First-principles data

formula; case; functional; remark; Φ_p (P pointing toward the interface) [eV]
a shorted capacitor of polar (Pca21) Hf0.5Zr0.5O2 (001) between Au(111) electrodes; 8 cation planes thick, ordered alloy, fcc Au strained to fit the film, abrupt single-domain model, polarization counted from cubic fluorite; PBEsol with a finer k-mesh on r²SCAN+rVV10 geometries; "the same calculation in HSE06 missed its lab check; an electrode reconstructed"; 1.41